Simulation summary

formula, functional, remark, "inter-site standard deviation of the occupied defect-state Kohn-Sham eigenvalue, charge 0 [eV]"
an O vacancy in amorphous Ga-Sn oxide (Ga:Sn = 1:1), HSE06, "a learned potential made the glass; probably too shallow; leaves out levels buried in the valence band; some of its traps are shallow in r2SCAN, and may ionise in a larger cell", 0.50